DFT results

A Zn atom (neighbours O at 1.94, 1.95, 1.97 and 2.23 Å; nearest metal Zn at 3.03 Å; 2.9 Å from the defect) at interstitial H (charge +1; as a hydroxyl; nearest metals Zn at 2.6 Å, Zn at 2.6 Å, In at 2.6 Å, Zn at 2.8 Å and Zn at 2.8 Å) in a-In–Ga–Zn–O with cation ratio In:Ga:Zn = 5:1:6 was studied in LAK on r²SCAN geometries (remark: such values missed their lab check; a learned potential made the glass; includes a lasting rearrangement of the glass), where its C_Q(⁶⁷Zn) equals 25.9 MHz and its EFG asymmetry parameter η equals 0.17.